First-principles data

When a vacancy–Si defect pair (VGe–SiGe) in rutile germania [P42/mnm, No. 136] (charge -2, spin 1, about C1 symmetry, nucleus: Ge with 6 O at 1.85 to 1.91 Å, 1.91 Å from the atom with the most spin) is calculated with HSE06 hybrid DFT, the ⁷³Ge quadrupolar coupling constant is 14.0 MHz, the asymmetry of the EFG tensor is 0.25, the net spin within the atom's Voronoi cell is -0.008 electrons, the s-orbital spin population in the atom's PAW sphere is -0.004 electrons, the p-orbital spin population in the atom's PAW sphere is -0.008 electrons and the d-orbital spin population in the atom's PAW sphere is -0.001 electrons.